DFT results

Crystal  Space group  Case  Method  Theoretical bandgap [eV]
Sc3AuIn2  P4/mmm  (101) surface, 12.7 Å film  PBEsol  0.00